First-principles data

Within LDA (VWN), cubic ordered Sc0.75Ga0.25N (space group P-43m) (remark: doubtful: it includes the strain energy of another functional's geometry) is found to have an energy of mixing from ScN and GaN in the F-43m structure of 69.83 meV/atom.